Simulation summary

- Tl3Y3NpSe8 (space group R-3m): r2SCAN+rVV10 size of the spin moment per neptunium atom with spin-orbit interaction included 2.90 Bohr magnetons
- FeAu4 (space group I4/m): r2SCAN meta-GGA size of the spin moment per iron atom with spin-orbit interaction included 3.38 Bohr magnetons